Relaxed structures from a DFT study of these cases:
- an As dangling bond (backed by two Ga and one Al) with S in place of the As near the interface of Al2O3 on As-terminated GaAs(001)
- an As dangling bond (backed by two Ga and one Al) near the interface of Al2O3 on As-terminated GaAs(001)

They can include metastable forms and reference structures, such as a clean host or a free molecule. Learned potentials proposed many of the starting structures, and made any amorphous part.

A periodic cell (Al56As55Ga48H3O78S, charge +1, net moment 1 μB), relaxed in r2SCAN:
241
Lattice="11.3358 0 0 0 11.3358 0 -0.0883 -0.3394 31.3893" pbc="T T T"
As 10.095 3.956 0.175
As 3.562 3.579 0.285
As 7.518 7.344 0.323
As 0.861 0.388 0.385
S 1.315 6.718 0.39
As 10.337 9.979 0.559
As 4.838 10.161 0.733
As 6.542 0.594 0.919
Ga 8.533 5.41 1.528
Ga 11.256 2.479 1.705
Ga 5.328 2.698 1.749
Ga 2.664 5.351 1.698
Ga 0.115 8.03 1.818
Ga 5.869 8.202 1.893
Ga 2.756 11.026 1.897
Ga 8.568 10.914 2.074
As 7.057 3.973 2.998
As 4.224 6.765 3.068
As 1.336 3.895 3.188
As 9.883 6.721 3.162
As 4.119 1.178 3.295
As 9.907 1.168 3.283
As 1.451 9.497 3.266
As 7.132 9.548 3.463
Ga 5.647 5.356 4.509
Ga 8.406 2.593 4.594
Ga 11.269 5.3 4.612
Ga 0.006 10.99 4.636
Ga 2.735 2.572 4.71
Ga 2.873 8.095 4.651
Ga 8.558 8.086 4.744
Ga 5.605 11.057 4.681
As 7.051 1.137 6.038
As 4.244 3.974 6.016
As 1.398 6.702 6.021
As 7.038 6.7 6.048
As 1.373 1.08 6.078
As 9.845 3.933 6.053
As 4.218 9.582 6.056
As 9.944 9.583 6.072
Ga 5.626 2.541 7.456
Ga 11.267 2.489 7.47
Ga 2.814 5.335 7.479
Ga 8.446 5.32 7.5
Ga 0.016 8.144 7.461
Ga 5.648 8.168 7.462
Ga 2.801 10.996 7.492
Ga 8.479 11.014 7.451
As 4.232 1.101 8.865
As 9.874 1.077 8.896
As 1.378 3.9 8.866
As 7.036 3.911 8.904
As 4.223 6.769 8.883
As 9.894 6.754 8.859
As 1.395 9.557 8.889
As 7.066 9.588 8.864
Ga 2.802 2.494 10.3
Ga 8.453 2.493 10.318
Ga 11.289 5.321 10.283
Ga 5.638 5.358 10.305
Ga 2.807 8.163 10.327
Ga 8.48 8.161 10.291
Ga 5.66 11.028 10.287
Ga 11.291 10.957 10.295
As 1.385 1.038 11.673
As 7.077 1.072 11.748
As 4.221 3.947 11.697
As 9.836 3.952 11.709
As 1.377 6.711 11.707
As 7.078 6.746 11.726
As 4.235 9.617 11.686
As 9.862 9.562 11.73
Ga 11.245 2.451 13.009
Ga 5.677 2.57 13.101
Ga 11.253 8.086 13.11
Ga 5.675 8.222 13.077
Ga 2.826 11.009 13.139
Ga 2.792 5.314 13.159
Ga 8.44 5.334 13.24
Ga 8.482 10.979 13.21
As 1.35 3.77 14.428
As 9.943 1.091 14.533
As 4.251 1.193 14.479
As 4.279 6.814 14.492
As 1.373 9.494 14.452
As 7.027 9.543 14.611
As 7.026 3.891 14.677
As 9.899 6.729 14.663
Ga 11.219 5.034 15.9
Ga 2.819 8.178 15.914
Ga 0.103 10.975 15.895
Ga 5.651 11.135 15.9
Ga 2.788 2.496 15.986
Ga 5.476 5.312 16.016
Ga 8.525 2.429 16.075
Ga 8.529 8.225 16.118
As 1.907 6.064 17.006
As 9.57 10.147 17.137
As 3.694 10.197 17.144
As 1.842 0.61 17.39
As 3.691 4.345 17.432
As 7.03 1.022 17.539
As 10.122 3.581 17.492
As 7.041 6.686 17.491
H 5.932 2.107 17.716
H 1.418 6.291 18.424
Al 8.692 5.203 18.568
Al 10.039 9.834 19.401
Al 4.241 10.249 19.489
O 9.733 6.107 19.667
Al 6.395 7.385 19.713
O 10.903 8.322 19.951
O 5.068 8.723 20.014
O 5.307 0.274 20.087
O 8.182 4.328 20.135
O 8.411 10.122 20.116
O 2.241 7.491 20.225
O 2.575 10.304 20.171
Al 7.267 0.116 20.269
O 2.725 1.978 20.255
Al 1.478 0.561 20.393
O 5.473 3.234 20.41
O 5.131 6.246 20.446
Al 1.194 9.066 20.386
O 0.059 10.645 20.41
O 8.254 1.59 20.556
Al 4.44 1.78 20.563
O 0.257 1.952 20.596
O 0.352 4.623 20.603
Al 3.946 7.542 20.701
Al 7.241 3.058 20.796
O 2.839 4.677 20.793
Al 1.544 5.907 20.754
O 7.742 7.736 20.787
Al 1.532 3.259 20.915
Al 9.884 4.747 20.895
Al 9.591 7.414 20.896
Al 4.589 4.685 21.116
Al 9.983 1.65 21.273
Al 7.872 9.229 21.851
O 9.695 3.262 22.055
O 9.733 6.047 22.145
O 9.606 8.891 22.146
O 7.199 10.908 22.109
O 1.069 9.049 22.165
O 1.771 0.604 22.273
O 4.398 1.682 22.338
O 3.77 7.701 22.439
Al 10.935 10.113 22.372
O 10.145 0.397 22.496
O 1.323 6.362 22.482
O 7.006 2.9 22.578
O 4.84 4.509 22.839
O 1.481 3.43 22.867
Al 3.4 0.378 23.013
Al 2.073 7.901 23.007
O 4.127 10.224 22.988
O 6.682 8.513 23.172
Al 4.938 8.792 23.271
Al 5.444 2.603 23.43
Al 8.566 3.052 23.399
Al 1.342 1.788 23.549
Al 7.506 0.215 23.738
Al 1.314 5.046 23.66
Al 9.527 5.928 23.859
O 8.633 1.541 24.224
O 11.199 10.315 24.187
O 6.01 0.928 24.362
O 8.494 4.501 24.357
Al 10.041 0.398 24.508
O 2.738 1.128 24.492
O 8.756 7.373 24.461
O -0.035 1.791 24.598
Al 4.602 5.048 24.567
O 11.094 5.35 24.607
O 2.759 5.593 24.561
O 8.65 10.407 24.559
O 2.055 8.448 24.676
Al 6.736 7.656 24.819
O 4.976 3.32 24.946
O 4.921 8.22 24.947
O 6.281 5.922 25.015
Al 9.118 8.879 25.33
Al 0.777 9.498 25.39
Al 7.497 4.88 25.82
Al 3.481 8.992 25.813
Al 5.618 0.356 25.994
O 4.254 10.584 25.968
Al 2.857 0.528 26.172
Al 2.727 6.041 26.337
O 7.575 8.5 26.267
O 10.729 8.733 26.294
Al -0.012 1.968 26.366
Al 10.813 5.108 26.409
O 1.911 10.329 26.386
O 10.302 0.515 26.512
O 4.13 5.03 26.481
O 8.993 5.585 26.617
Al 4.731 3.383 26.717
O 4.465 1.514 26.834
O 1.702 1.845 26.829
O 6.995 0.056 26.933
O 1.118 5.621 26.919
O 10.637 3.462 26.956
O 6.564 3.836 26.97
O 3.15 7.672 26.983
Al 7.716 8.376 27.991
Al 11.115 8.673 28.11
Al 10.327 0.312 28.28
O 3.757 3.14 28.429
Al 8.838 5.623 28.395
O 7.43 6.708 28.508
Al 6.943 0.112 28.647
Al 1.745 2.353 28.566
O 9.407 8.589 28.624
Al 4.451 1.383 28.734
Al 6.821 3.556 28.732
O 10.552 5.497 28.688
O 1.019 7.588 28.712
O 0.196 10.334 28.666
O 11.181 1.778 28.762
Al 1.046 5.717 28.813
Al 2.946 7.689 28.787
O 8.514 3.969 28.917
O 5.142 -0.254 28.991
O 6.243 1.919 29.004
Al 10.565 3.544 28.965
O 8.804 0.007 29.137
O 2.667 0.883 29.083
O 1.074 3.897 29.103
O 2.877 5.881 29.096
O 7.109 9.515 29.222
O 4.835 7.769 29.303
O 5.665 4.841 29.409
O 2.937 9.42 29.372
Al 3.896 4.483 29.634
Al 1.751 10.737 29.556
Al 4.751 9.533 29.732
Al 6.102 6.554 29.75
Al 8.8 9.708 29.963
H 6.83 0.4 30.848

A periodic cell (Al56As55Ga48H3O78S, charge +2), relaxed in r2SCAN:
241
Lattice="11.3358 0 0 0 11.3358 0 -0.0883 -0.3394 31.3893" pbc="T T T"
As 10.136 4.011 0.178
As 3.558 3.575 0.29
As 7.52 7.351 0.327
As 0.858 0.392 0.385
S 1.263 6.675 0.413
As 10.334 9.984 0.564
As 4.838 10.166 0.734
As 6.541 0.599 0.923
Ga 8.555 5.408 1.5
Ga 11.233 2.488 1.673
Ga 5.331 2.701 1.746
Ga 2.654 5.337 1.704
Ga 0.099 8.036 1.825
Ga 5.867 8.206 1.89
Ga 2.755 11.032 1.892
Ga 8.565 10.92 2.076
As 7.062 3.983 2.987
As 4.217 6.768 3.062
As 1.324 3.885 3.19
As 9.873 6.725 3.171
As 4.116 1.184 3.294
As 9.904 1.177 3.282
As 1.452 9.5 3.264
As 7.127 9.552 3.464
Ga 5.646 5.36 4.495
Ga 8.399 2.604 4.581
Ga 11.265 5.3 4.604
Ga 2.869 8.095 4.644
Ga 0.003 10.996 4.625
Ga 2.727 2.57 4.707
Ga 8.552 8.091 4.742
Ga 5.599 11.062 4.673
As 7.05 1.142 6.029
As 9.84 3.936 6.046
As 4.242 3.978 6.002
As 1.395 6.703 6.014
As 7.031 6.702 6.042
As 4.214 9.585 6.05
As 1.37 1.079 6.076
As 9.944 9.587 6.068
Ga 5.622 2.545 7.442
Ga 5.643 8.171 7.45
Ga 8.477 11.02 7.434
Ga 11.262 2.494 7.457
Ga 2.813 5.338 7.466
Ga 8.442 5.324 7.488
Ga 0.015 8.145 7.451
Ga 2.798 10.997 7.483
As 7.066 9.591 8.847
As 4.232 1.105 8.853
As 9.874 1.08 8.884
As 1.379 3.902 8.853
As 7.033 3.914 8.892
As 4.219 6.77 8.87
As 9.893 6.752 8.852
As 1.395 9.558 8.88
Ga 2.802 2.502 10.285
Ga 8.45 2.492 10.301
Ga 11.289 5.32 10.275
Ga 5.632 5.359 10.29
Ga 2.807 8.167 10.314
Ga 8.476 8.163 10.271
Ga 5.663 11.03 10.268
Ga 11.291 10.964 10.277
As 1.392 1.039 11.654
As 7.074 1.076 11.733
As 4.22 3.949 11.684
As 9.838 3.939 11.702
As 1.382 6.712 11.696
As 7.077 6.745 11.705
As 4.246 9.616 11.667
As 9.861 9.564 11.709
Ga 11.259 2.444 13.004
Ga 5.678 2.575 13.09
Ga 11.248 8.094 13.09
Ga 5.675 8.214 13.062
Ga 2.845 11.019 13.111
Ga 2.794 5.321 13.15
Ga 8.43 5.328 13.214
Ga 8.482 10.975 13.184
As 1.349 3.779 14.416
As 1.394 9.498 14.408
As 9.921 1.089 14.525
As 4.246 1.206 14.463
As 4.28 6.821 14.481
As 9.893 6.723 14.626
As 7.012 9.567 14.591
As 7.022 3.901 14.664
Ga 0.161 11.029 15.839
Ga 11.214 5.047 15.89
Ga 2.822 8.194 15.902
Ga 5.64 11.155 15.892
Ga 2.788 2.516 15.975
Ga 5.467 5.318 16.01
Ga 8.527 2.452 16.062
Ga 8.463 8.184 16.067
As 1.899 6.087 16.986
As 9.843 9.861 17.102
As 3.696 10.213 17.142
As 1.85 0.63 17.381
As 3.676 4.366 17.427
As 7.08 0.993 17.505
As 10.13 3.587 17.479
As 7.034 6.677 17.497
H 6.025 2.089 17.738
H 1.412 6.334 18.398
Al 8.699 5.2 18.576
Al 10.041 9.839 19.44
Al 4.243 10.254 19.497
O 9.731 6.107 19.676
Al 6.388 7.39 19.723
O 10.899 8.322 19.971
O 5.061 8.722 20.011
O 5.325 0.28 20.082
O 8.187 4.32 20.131
O 8.412 10.131 20.086
O 2.235 7.486 20.227
O 2.575 10.309 20.169
Al 7.268 0.105 20.312
O 2.727 1.972 20.259
Al 1.48 0.561 20.425
O 5.474 3.236 20.41
O 5.128 6.247 20.45
Al 1.195 9.065 20.394
O 0.064 10.649 20.403
O 8.248 1.586 20.557
Al 4.443 1.781 20.575
O 0.257 1.951 20.605
O 0.351 4.622 20.607
Al 3.939 7.541 20.709
Al 7.241 3.058 20.806
O 2.839 4.675 20.799
Al 1.542 5.905 20.774
O 7.739 7.741 20.79
Al 1.532 3.259 20.927
Al 9.884 4.746 20.91
Al 9.589 7.41 20.909
Al 4.589 4.686 21.127
Al 9.982 1.648 21.284
Al 7.862 9.205 21.889
O 9.689 3.259 22.06
O 9.601 8.893 22.149
O 7.211 10.893 22.12
O 9.726 6.045 22.156
O 1.068 9.052 22.172
O 1.774 0.603 22.287
O 4.4 1.683 22.345
O 3.762 7.701 22.445
Al 10.933 10.107 22.399
O 10.146 0.39 22.499
O 1.316 6.362 22.495
O 7.006 2.895 22.584
O 4.843 4.508 22.846
O 1.479 3.43 22.875
Al 3.407 0.377 23.028
Al 2.067 7.9 23.022
O 4.143 10.227 22.961
O 6.673 8.503 23.183
Al 4.929 8.789 23.283
Al 5.446 2.601 23.44
Al 8.564 3.049 23.411
Al 1.345 1.789 23.565
Al 1.309 5.046 23.677
Al 7.508 0.21 23.754
Al 9.523 5.926 23.876
O 8.634 1.536 24.23
O 11.2 10.314 24.203
O 6.009 0.925 24.364
O 8.487 4.499 24.363
Al 10.042 0.396 24.532
O 2.741 1.126 24.502
O 8.753 7.376 24.466
O -0.036 1.789 24.607
Al 4.602 5.046 24.577
O 11.09 5.35 24.62
O 2.761 5.596 24.565
O 8.651 10.399 24.568
O 2.053 8.454 24.686
Al 6.728 7.652 24.836
O 4.977 3.318 24.954
O 6.277 5.92 25.023
O 4.914 8.221 24.957
Al 9.114 8.873 25.349
Al 0.775 9.498 25.41
Al 7.491 4.876 25.828
Al 3.477 8.995 25.829
Al 5.616 0.357 26
O 4.252 10.586 25.963
Al 2.857 0.53 26.184
Al 2.73 6.042 26.342
O 7.569 8.498 26.278
O 10.726 8.73 26.309
Al -0.014 1.97 26.378
Al 10.809 5.112 26.43
O 1.914 10.328 26.402
O 10.301 0.512 26.517
O 4.13 5.029 26.487
O 8.984 5.587 26.617
Al 4.731 3.383 26.727
O 4.463 1.513 26.841
O 1.7 1.846 26.835
O 6.995 0.056 26.934
O 1.124 5.62 26.922
O 10.63 3.461 26.961
O 6.561 3.833 26.982
O 3.149 7.671 26.993
Al 7.709 8.374 28.003
Al 11.11 8.667 28.126
Al 10.324 0.309 28.288
O 3.759 3.141 28.436
Al 8.834 5.624 28.395
O 7.426 6.705 28.515
Al 6.942 0.115 28.649
Al 1.74 2.352 28.572
O 9.4 8.586 28.636
Al 4.45 1.383 28.741
Al 6.823 3.554 28.744
O 10.553 5.502 28.665
O 1.019 7.585 28.725
O 0.192 10.33 28.675
O 11.179 1.776 28.764
Al 1.047 5.714 28.811
Al 2.946 7.688 28.797
O 8.517 3.972 28.924
O 5.14 -0.254 28.991
O 6.242 1.917 29.011
Al 10.558 3.544 28.973
O 8.8 0.004 29.143
O 2.665 0.883 29.088
O 1.07 3.898 29.105
O 2.875 5.881 29.113
O 7.1 9.514 29.231
O 4.834 7.766 29.312
O 5.665 4.838 29.423
O 2.938 9.418 29.38
Al 3.895 4.482 29.641
Al 1.752 10.735 29.555
Al 4.756 9.532 29.733
Al 6.1 6.551 29.757
Al 8.791 9.706 29.971
H 6.826 0.413 30.852

A periodic cell (Al56As55Ga48H3O78S), relaxed in r2SCAN:
241
Lattice="11.3358 0 0 0 11.3358 0 -0.0883 -0.3394 31.3893" pbc="T T T"
As 9.639 3.475 0.067
As 3.586 3.57 0.289
As 7.546 7.324 0.3
As 0.874 0.392 0.382
S 1.438 6.815 0.365
As 10.356 9.978 0.549
As 4.863 10.163 0.731
As 6.574 0.605 0.907
Ga 8.618 5.305 1.383
Ga 11.184 2.534 1.624
Ga 5.372 2.709 1.749
Ga 2.681 5.362 1.68
Ga 0.143 8.026 1.801
Ga 5.902 8.194 1.873
Ga 2.77 11.024 1.881
Ga 8.601 10.935 2.066
As 7.088 3.995 2.988
As 1.322 3.894 3.135
As 9.89 6.684 3.092
As 4.254 6.761 3.061
As 4.136 1.181 3.275
As 9.951 1.168 3.284
As 1.464 9.501 3.261
As 7.158 9.552 3.441
Ga 5.672 5.344 4.495
Ga 8.42 2.585 4.561
Ga 11.281 5.303 4.57
Ga 2.891 8.093 4.629
Ga 0.017 10.989 4.632
Ga 2.734 2.582 4.663
Ga 8.587 8.066 4.69
Ga 5.621 11.055 4.659
As 7.065 1.136 6.022
As 9.86 3.934 6.029
As 4.246 3.971 5.996
As 1.409 6.698 6.002
As 7.062 6.703 6.028
As 4.235 9.582 6.042
As 1.392 1.086 6.063
As 9.956 9.564 6.054
Ga 5.635 2.539 7.43
Ga 11.28 2.494 7.445
Ga 0.032 8.139 7.442
Ga 5.669 8.169 7.439
Ga 8.491 11.006 7.424
Ga 2.824 5.334 7.457
Ga 8.465 5.32 7.475
Ga 2.819 11.001 7.472
As 9.909 6.752 8.85
As 4.247 1.103 8.857
As 9.887 1.076 8.875
As 1.389 3.902 8.855
As 7.048 3.912 8.885
As 4.237 6.769 8.865
As 1.408 9.56 8.873
As 7.08 9.589 8.854
Ga 2.813 2.496 10.285
Ga 8.465 2.493 10.296
Ga 11.301 5.32 10.271
Ga 5.651 5.359 10.286
Ga 2.821 8.166 10.307
Ga 8.495 8.162 10.275
Ga 5.674 11.03 10.274
Ga 11.303 10.96 10.275
As 1.395 1.041 11.663
As 7.09 1.075 11.739
As 4.232 3.95 11.687
As 9.846 3.951 11.699
As 1.389 6.715 11.697
As 7.089 6.748 11.715
As 4.247 9.618 11.677
As 9.874 9.566 11.721
Ga 11.254 2.452 13
Ga 5.688 2.573 13.09
Ga 2.802 5.319 13.148
Ga 11.265 8.09 13.1
Ga 5.686 8.224 13.067
Ga 2.836 11.011 13.126
Ga 8.451 5.336 13.227
Ga 8.493 10.982 13.2
As 1.357 3.775 14.422
As 1.382 9.499 14.448
As 9.952 1.095 14.53
As 4.26 1.195 14.471
As 4.29 6.819 14.487
As 7.036 9.548 14.607
As 7.036 3.896 14.67
As 9.906 6.734 14.656
Ga 11.226 5.039 15.895
Ga 2.83 8.184 15.909
Ga 0.112 10.98 15.893
Ga 5.66 11.142 15.897
Ga 2.796 2.499 15.976
Ga 5.485 5.315 16.012
Ga 8.531 2.435 16.07
Ga 8.535 8.229 16.115
As 1.917 6.068 17.001
As 9.582 10.147 17.14
As 3.701 10.205 17.148
As 1.85 0.618 17.387
As 3.699 4.346 17.427
As 7.036 1.03 17.539
As 10.124 3.591 17.491
As 7.044 6.691 17.498
H 5.938 2.117 17.71
H 1.433 6.296 18.42
Al 8.692 5.206 18.579
Al 10.032 9.84 19.41
Al 4.236 10.259 19.498
O 9.729 6.109 19.681
Al 6.387 7.391 19.719
O 10.893 8.326 19.959
O 5.06 8.73 20.017
O 5.304 0.285 20.095
O 8.18 4.33 20.144
O 8.402 10.129 20.12
O 2.231 7.493 20.231
O 2.568 10.307 20.175
Al 7.261 0.121 20.29
O 2.718 1.982 20.266
Al 1.471 0.564 20.412
O 5.469 3.245 20.427
Al 1.184 9.07 20.394
O 0.055 10.649 20.413
O 5.121 6.255 20.453
O 8.245 1.597 20.571
Al 4.435 1.791 20.577
O 0.249 1.956 20.61
O 0.347 4.625 20.617
Al 3.936 7.552 20.71
Al 7.236 3.066 20.818
O 2.834 4.678 20.804
Al 1.54 5.908 20.769
O 7.734 7.741 20.793
Al 1.525 3.261 20.935
Al 9.878 4.752 20.914
Al 9.583 7.418 20.908
Al 4.584 4.696 21.137
Al 9.975 1.655 21.291
Al 7.862 9.229 21.867
O 9.685 3.267 22.071
O 7.196 10.912 22.122
O 9.722 6.052 22.159
O 9.597 8.895 22.151
O 1.059 9.05 22.171
O 1.767 0.608 22.284
O 4.392 1.695 22.349
O 3.756 7.71 22.446
Al 10.926 10.114 22.39
O 10.138 0.396 22.502
O 1.319 6.362 22.494
O 7 2.912 22.599
O 1.476 3.43 22.881
O 4.837 4.535 22.856
Al 3.399 0.382 23.023
Al 2.062 7.903 23.022
O 4.143 10.237 22.954
O 6.67 8.514 23.178
Al 4.927 8.798 23.282
Al 8.561 3.06 23.425
Al 5.439 2.602 23.452
Al 1.337 1.787 23.57
Al 1.308 5.049 23.679
Al 7.503 0.218 23.754
Al 9.521 5.934 23.879
O 8.629 1.542 24.234
O 11.194 10.316 24.197
O 6.005 0.935 24.37
O 8.49 4.509 24.381
Al 10.038 0.399 24.54
O 2.735 1.122 24.5
O 8.747 7.384 24.463
O -0.04 1.786 24.613
Al 4.591 5.056 24.593
O 11.09 5.357 24.611
O 2.743 5.6 24.585
O 8.646 10.406 24.566
O 2.046 8.463 24.682
Al 6.726 7.658 24.83
O 4.937 3.319 24.953
O 6.281 5.926 25.035
O 4.908 8.221 24.952
Al 9.109 8.881 25.348
Al 0.768 9.505 25.409
Al 3.467 8.993 25.831
Al 7.501 4.893 25.856
Al 5.607 0.358 26.005
O 4.247 10.583 25.956
Al 2.851 0.536 26.187
O 7.561 8.51 26.269
O 10.72 8.736 26.304
Al -0.028 1.972 26.395
Al 10.806 5.088 26.416
Al 2.709 6.033 26.375
O 1.91 10.333 26.398
O 10.295 0.501 26.512
O 4.127 5.037 26.489
O 9.009 5.617 26.63
Al 4.717 3.384 26.73
O 4.451 1.509 26.836
O 1.698 1.855 26.827
O 6.987 0.055 26.934
O 10.613 3.46 26.94
O 1.096 5.614 26.946
O 6.545 3.831 26.967
O 3.132 7.673 26.994
Al 7.698 8.378 27.995
Al 11.1 8.666 28.128
Al 10.318 0.304 28.287
O 3.753 3.144 28.424
Al 8.841 5.642 28.415
O 7.408 6.71 28.487
Al 1.709 2.345 28.573
O 9.39 8.577 28.628
Al 6.934 0.119 28.653
Al 4.437 1.385 28.743
O 11.186 1.77 28.734
Al 6.801 3.562 28.742
O 1.006 7.585 28.723
O 0.188 10.327 28.667
O 10.538 5.487 28.775
Al 2.931 7.686 28.806
O 8.471 4.004 28.886
Al 1.023 5.707 28.854
O 5.13 -0.254 28.987
O 6.224 1.92 28.994
O 8.793 -0.016 29.127
O 2.654 0.883 29.076
Al 10.536 3.537 29.14
O 2.865 5.871 29.079
O 1.062 3.886 29.153
O 7.087 9.513 29.224
O 4.82 7.765 29.306
O 5.645 4.848 29.405
O 2.933 9.421 29.37
Al 3.883 4.479 29.637
Al 1.744 10.734 29.565
Al 6.096 6.555 29.747
Al 4.75 9.531 29.733
Al 8.78 9.694 29.978
H 6.857 0.421 30.836

A periodic cell (Al56As55Ga48H3O78S, charge +1, net moment 1 μB), relaxed in HSE06:
241
Lattice="11.3358 0 0 0 11.3358 0 -0.0883 -0.3394 31.3893" pbc="T T T"
As 10.103 3.97 0.159
As 3.555 3.576 0.273
As 7.529 7.37 0.312
As 0.851 0.383 0.381
S 1.31 6.711 0.375
As 10.344 9.989 0.553
As 4.841 10.168 0.733
As 6.535 0.59 0.915
Ga 8.53 5.425 1.515
Ga 11.264 2.484 1.694
Ga 5.327 2.702 1.739
Ga 2.663 5.357 1.683
Ga 0.118 8.027 1.801
Ga 5.869 8.201 1.886
Ga 2.754 11.026 1.891
Ga 8.567 10.916 2.065
As 7.059 3.977 2.982
As 4.223 6.766 3.058
As 1.341 3.897 3.177
As 9.883 6.724 3.152
As 4.12 1.18 3.283
As 9.91 1.172 3.269
As 1.447 9.496 3.255
As 7.131 9.55 3.454
Ga 5.648 5.357 4.5
Ga 8.407 2.596 4.582
Ga 11.27 5.301 4.604
Ga 2.875 8.097 4.644
Ga 0.006 10.993 4.626
Ga 2.736 2.572 4.704
Ga 8.559 8.089 4.738
Ga 5.605 11.06 4.673
As 7.053 1.141 6.03
As 9.845 3.935 6.046
As 4.246 3.977 6.009
As 1.399 6.703 6.014
As 7.039 6.702 6.041
As 1.373 1.081 6.073
As 4.219 9.585 6.051
As 9.945 9.587 6.067
Ga 8.479 11.018 7.448
Ga 5.628 2.543 7.452
Ga 11.268 2.491 7.467
Ga 2.815 5.337 7.477
Ga 8.448 5.323 7.497
Ga 0.019 8.147 7.457
Ga 5.65 8.171 7.458
Ga 2.803 10.998 7.49
As 4.234 1.104 8.864
As 9.875 1.08 8.897
As 1.379 3.902 8.865
As 7.038 3.913 8.904
As 4.224 6.771 8.882
As 9.897 6.757 8.857
As 1.397 9.56 8.889
As 7.067 9.591 8.864
Ga 2.804 2.497 10.302
Ga 8.455 2.496 10.322
Ga 11.292 5.323 10.285
Ga 5.64 5.361 10.306
Ga 2.809 8.166 10.33
Ga 8.484 8.164 10.291
Ga 5.662 11.032 10.289
Ga 11.293 10.96 10.297
As 1.387 1.041 11.678
As 4.223 3.948 11.701
As 9.837 3.957 11.715
As 1.38 6.713 11.713
As 7.083 6.747 11.729
As 4.235 9.622 11.691
As 9.863 9.567 11.735
As 7.079 1.073 11.755
Ga 11.246 2.454 13.015
Ga 5.68 2.572 13.109
Ga 11.254 8.088 13.114
Ga 5.682 8.228 13.077
Ga 2.827 11.014 13.149
Ga 2.796 5.316 13.167
Ga 8.442 5.337 13.25
Ga 8.484 10.982 13.221
As 1.352 3.773 14.438
As 9.947 1.094 14.546
As 4.252 1.196 14.492
As 4.289 6.817 14.492
As 1.373 9.497 14.46
As 7.029 9.546 14.623
As 7.032 3.889 14.689
As 9.899 6.735 14.673
Ga 11.217 5.039 15.908
Ga 2.824 8.175 15.909
Ga 0.101 10.972 15.911
Ga 5.653 11.138 15.914
Ga 2.786 2.498 15.996
Ga 5.482 5.315 16.018
Ga 8.53 2.428 16.094
Ga 8.531 8.23 16.132
As 1.923 6.063 16.994
As 3.68 10.205 17.144
As 9.542 10.178 17.145
As 1.85 0.602 17.402
As 3.69 4.356 17.43
As 10.132 3.582 17.508
As 7.046 6.681 17.501
As 7.031 1.024 17.56
H 5.941 2.115 17.742
H 1.46 6.33 18.409
Al 8.695 5.2 18.576
Al 10.03 9.834 19.407
Al 4.228 10.245 19.489
O 9.73 6.105 19.68
Al 6.384 7.379 19.72
O 10.891 8.325 19.949
O 5.051 8.713 20.005
O 5.297 0.268 20.09
O 8.184 4.324 20.141
O 8.402 10.12 20.12
O 2.227 7.476 20.24
O 2.564 10.291 20.173
Al 7.265 0.117 20.264
O 2.723 1.973 20.266
Al 1.476 0.554 20.402
O 5.473 3.228 20.42
Al 1.181 9.06 20.394
O 0.053 10.64 20.42
O 5.119 6.242 20.456
O 8.256 1.587 20.562
Al 4.438 1.775 20.571
O 0.257 1.945 20.606
O 0.353 4.618 20.616
Al 3.935 7.537 20.704
Al 7.245 3.054 20.8
O 2.837 4.666 20.809
Al 1.546 5.894 20.782
O 7.732 7.737 20.79
Al 1.528 3.251 20.929
Al 9.882 4.747 20.902
Al 9.581 7.413 20.901
Al 4.587 4.678 21.125
Al 9.982 1.648 21.28
Al 7.867 9.231 21.847
O 9.691 3.259 22.056
O 9.597 8.889 22.143
O 7.198 10.908 22.108
O 9.73 6.046 22.152
O 1.056 9.039 22.169
O 1.775 0.602 22.279
O 4.399 1.679 22.344
O 3.767 7.708 22.439
Al 10.926 10.107 22.369
O 10.146 0.393 22.499
O 1.326 6.357 22.501
O 7.006 2.897 22.58
O 4.84 4.498 22.846
O 1.474 3.426 22.879
Al 3.402 0.378 23.019
Al 2.073 7.901 23.007
O 4.118 10.222 23
O 6.677 8.517 23.175
Al 4.935 8.795 23.276
Al 5.446 2.604 23.428
Al 8.563 3.05 23.398
Al 1.342 1.781 23.551
Al 7.508 0.216 23.734
Al 1.312 5.04 23.674
Al 9.525 5.923 23.867
O 8.636 1.539 24.219
O 11.189 10.304 24.185
O 6.014 0.924 24.36
O 8.488 4.498 24.354
Al 10.041 0.393 24.502
O 2.736 1.129 24.493
O 8.757 7.372 24.463
O -0.032 1.777 24.6
Al 4.604 5.039 24.572
O 11.09 5.343 24.616
O 2.762 5.581 24.566
O 8.65 10.409 24.559
O 2.054 8.447 24.674
Al 6.737 7.659 24.818
O 4.993 3.318 24.949
O 4.923 8.227 24.949
O 6.28 5.926 25.013
Al 9.121 8.881 25.324
Al 0.776 9.495 25.384
Al 7.491 4.881 25.813
Al 3.477 8.996 25.807
Al 5.613 0.357 25.99
O 4.249 10.588 25.968
Al 2.856 0.524 26.169
Al 2.733 6.038 26.336
O 7.584 8.5 26.264
O 10.731 8.735 26.292
Al -0.01 1.958 26.365
Al 10.813 5.101 26.42
O 1.915 10.322 26.373
O 10.303 0.513 26.516
O 4.135 5.025 26.473
O 8.989 5.571 26.608
Al 4.739 3.382 26.718
O 4.462 1.513 26.829
O 1.699 1.832 26.833
O 6.984 0.056 26.93
O 1.125 5.614 26.911
O 10.644 3.452 26.955
O 6.565 3.842 26.972
O 3.152 7.671 26.975
Al 7.729 8.378 27.987
Al 11.119 8.676 28.104
Al 10.329 0.311 28.28
O 3.775 3.142 28.42
Al 8.834 5.613 28.382
O 7.441 6.711 28.504
Al 6.941 0.106 28.64
Al 1.736 2.342 28.566
O 9.415 8.593 28.622
Al 4.456 1.385 28.725
Al 6.817 3.558 28.73
O 10.555 5.489 28.654
O 1.019 7.584 28.7
O 0.199 10.334 28.664
O 11.183 1.776 28.766
Al 1.052 5.714 28.796
Al 2.945 7.69 28.777
O 8.509 3.971 28.92
O 5.143 -0.253 28.995
O 6.244 1.919 28.997
Al 10.574 3.543 28.951
O 8.805 0.01 29.132
O 2.67 0.886 29.084
O 1.079 3.895 29.093
O 2.879 5.881 29.083
O 7.12 9.518 29.209
O 4.832 7.775 29.301
O 5.669 4.849 29.412
O 2.932 9.418 29.37
Al 3.9 4.484 29.623
Al 1.752 10.74 29.553
Al 6.107 6.564 29.744
Al 4.74 9.536 29.732
Al 8.803 9.712 29.955
H 6.812 0.414 30.844
